Calculated properties

At the DFT-r2SCAN level, the (110) surface of chalcopyrite NaPN2 (I-42d) shows an E_vac − E_VBM of 5.4 eV.